DFT results

CaMoO3(SeO3) (P-1); r²SCAN; ΔEf -2.09 eV/atom
BaCuPaSe4 (P21/m); r2SCAN+rVV10; ΔEf -1.51 eV/atom
ScMgPd14 (P4/mmm); r²SCAN; ΔEf -0.35 eV/atom
CrCo2Rh (I-4m2); r²SCAN; ΔEf 0.05 eV/atom
Nb11Co4Ir9 (Cmmm); r²SCAN; ΔEf -0.45 eV/atom
C5H9NO5Rh (P-1); r2SCAN+rVV10; ΔEf -0.56 eV/atom
NbCo3Al2 (P4/mmm); r²SCAN; ΔEf -0.38 eV/atom
LiCeZrS4 (Imma); r²SCAN; ΔEf -1.95 eV/atom
Cs2TaI4Cl2 (C2/m); r2SCAN+rVV10; ΔEf -1.42 eV/atom
Y6Pt2Sn (Immm); r²SCAN; ΔEf -0.86 eV/atom
Tl2SeBr2Cl4 (I4/mmm); r2SCAN+rVV10; ΔEf -0.77 eV/atom
Rb2NaPaSe4 (P2/m); r2SCAN+rVV10; ΔEf -1.55 eV/atom